DFT results

With r2SCAN meta-GGA, we obtain for Ga1 Lu1 Mg1 O4 (R3m) a density of 6.63 g/cm³, an energy above competing phases of 37 meV/atom and a cohesive energy of 5.85 eV/atom.
With r2SCAN+rVV10, we obtain for Ga1 Ni8 Si1 (P4/m) a density of 8.87 g/cm³, a cohesive energy of 4.96 eV/atom and a states at Fermi level of 0.87 per eV per atom.
With r2SCAN meta-GGA, we obtain for Fe2 Li1 O4 Zn1 (I-4m2) a density of 5.56 g/cm³ and a cohesive energy of 4.62 eV/atom.
With r2SCAN meta-GGA, we obtain for B2 Co1 Fe5 (Amm2) a density of 7.51 g/cm³, an energy above competing phases of 31 meV/atom, a cohesive energy of 5.26 eV/atom and a states at Fermi level of 0.33 per eV per atom.
Calculations on half-Heusler HfRhAs with DFT (PBE) yield a density of 10.50 g/cm³, an energy above competing phases of 24 meV/atom and a cohesive energy of 5.97 eV/atom.
Calculations on Dy1 La2 Li1 S5 (Cmc21) with DFT (PBE) yield a density of 4.98 g/cm³.
With r2SCAN+rVV10, we obtain for Ra7Ba2Bi2S6 (Imm2) a density of 5.82 g/cm³, an energy above competing phases of 120 meV/atom, a cohesive energy of 4.18 eV/atom and a states at Fermi level of 0.04 per eV per atom.
With r2SCAN meta-GGA, we obtain for Li5PrO4 (I-4) a density of 4.14 g/cm³ and an energy above competing phases of 104 meV/atom.